DFT results

Compound & Symmetry & Case & Functional & Remark & Result \\
\hline
intermetallic BaRhPd2Ga4 & R-3m & neutral Ba self-interstitial (Ba_i), cell size N_atoms = 32 & r2SCAN meta-GGA & - & density of states within about 0.4 eV of the Fermi level 0.379 states/eV per atom \\
RhZn2Al6 & P31m & neutral Al vacancy (13-fold site), 27-atom cell, from the pure elements & HSE06 hybrid DFT & doubtful: it includes the strain energy of another functional's geometry & formation energy 0.5 eV \\
lanthanum nickel nitride LaNiN & P42/mmc & substitutional P on the N site (P_N), on 1 of 8 sublattice sites & r2SCAN meta-GGA & - & density of states within about 0.4 eV of the Fermi level 0.478 states/eV per atom \\
In8As5Sb3 & Pm & Cd substituting for In (site 8 of 8), 1 in 16 & r2SCAN meta-GGA & - & substitution energy 0.7 eV \\
scandium zirconium titanium phosphide ScZrTi2P2 & I4mm & - & GGA-PBEsol & - & elastic constant C33 298.4 GPa; elastic constant C44 96.44 GPa; Poisson's ratio (Hill average) 0.248; longitudinal speed of sound in a polycrystal 7.126 km/s; transverse speed of sound in a polycrystal 4.127 km/s; elastic Debye temperature 541.2 K \\
LiFePO4 & Cmcm & neutral Fe vacancy, 28-atom cell & r2SCAN meta-GGA & - & net spin moment of the cell 14 μB; largest spin moment on one atom 4.026 μB \\
intermetallic ZrPd2 & I4/mmm & neutral interstitial C (C_i), cell size N_atoms = 27 & HSE06 hybrid DFT & - & density of states within about 0.4 eV of the Fermi level 0.370 states/eV per atom \\
ordered LaIn0.5Ga0.5 & P4/mmm & (1 1 0) face, 5.4 Å thick film & HSE06 hybrid DFT & doubtful: it includes the strain energy of another functional's geometry & surface energy 0.8 J/m2 \\